Simulation summary

Formula & System & Method & Remark & ⁶⁹Ga quadrupole coupling constant [MHz] & Asymmetry of the EFG tensor \\
\hline
GaN & defect pair of a manganese atom occupying a gallium lattice site and a sulfur atom occupying a nitrogen lattice site, charge +1, spin 2, about Cs symmetry, nucleus: Ga with 4 N at 1.94 to 1.98 Å, 3.13 Å from the atom with the most spin, mean of 2 alike & HSE06 & the sign means little, as η is near 1 & 8.13 & 0.92 \\